{"formula": "Ba3Au3In8", "sg": "Immm", "xc": "DFT (r2SCAN)", "resistivity times mean free path along worst axis [×10⁻¹⁶ Ω m²]": 30.7}
{"formula": "Sc3Ni7Si4", "sg": "C2/m", "xc": "DFT (r2SCAN)", "width of hyperbolic range [eV]": 0.00, "mean interband ε2 from 800 to 2500 nm": 40}